Simulation summary

Calculations on the reaction AlCl* + H* → Al* + HCl* on Al/Cu-terminated η2-CuAl(001) (axes b < c < a) with optB88-vdW//rev-vdW-DF2 (remark: the same calculation in rev-vdW-DF2 missed its lab check) yield an activation barrier from the separately adsorbed reactants of 1.92 eV.
With r²SCAN+rVV10//rev-vdW-DF2, we obtain for the reaction of adsorbed MoOCl₄ with adsorbed Si to give adsorbed MoOCl₃ and adsorbed SiCl on Mo(321) pre-covered with 5.4 Si atoms per nm² (1.11 nm² cell) (remark: the same calculation in rev-vdW-DF2 missed its lab check on clean surfaces' barriers; it may split as it lands; a lower minimum lies just before the saddle; only an estimate, as no saddle converged) an activation barrier from the separately adsorbed reactants of 0.04 eV.
Calculations on the reaction NH* + O* → OH* + N* on Co/Si-terminated CoSi₂(110) with optB88-vdW//rev-vdW-DF2 (remark: the same calculation in rev-vdW-DF2 missed its lab check; the top lies below the separated reactants or products) yield an activation barrier from the separately adsorbed reactants of 1.43 eV.
Calculations on the step in which surface-bound cyclopentadienyl reacts with one O adatom to leave the CCHCHCHCH ring and OH bound to Ir(100) with optB88-vdW//rev-vdW-DF2 (remark: the same calculation in rev-vdW-DF2 missed its lab check) yield an activation barrier from the separately adsorbed reactants of 1.14 eV.
Calculations on the reaction HfCp2Cl2* + H* → HfCpCl2* + CpH* on Hf/N-terminated HfN(100) with RPBE//rev-vdW-DF2 (remark: a lower minimum lies just before the saddle; only an estimate, as no saddle converged) yield an activation barrier from the separately adsorbed reactants of 1.83 eV.
Calculations on the MoF₅* + Si* → MoF₄* + SiF* step on Si-terminated tetragonal MoSi₂(112) bearing a Si precoverage of 16.9 atoms per nm² (1.24 nm² cell) with r²SCAN+rVV10//rev-vdW-DF2 (remark: the same calculation in rev-vdW-DF2 missed its lab check on clean surfaces' barriers; the surface itself rearranges; the layer rearranges into a lower form than its reference; an adsorbed state may be short-lived; a ligand has nearly left the adsorbed molecule; the layer has a lower arrangement that the search missed) yield an activation barrier from the separately adsorbed reactants of 0.45 eV.
Calculations on the step SiN(CH₃)₂* + H* → HN(CH₃)₂* + Si* on Si-terminated HfSi(210) with axes ordered b < c < a with r²SCAN+rVV10//rev-vdW-DF2 (remark: the same calculation in rev-vdW-DF2 missed its lab check) yield an activation barrier from the separately adsorbed reactants of 1.60 eV.
With rev-vdW-DF2, we obtain for the reaction TiF4* + Si* → TiF3* + SiF* on Si/Ti-terminated C54-TiSi2(131) (axes a < b < c) (remark: this method missed its lab check) an activation barrier from the separately adsorbed reactants of 0.97 eV.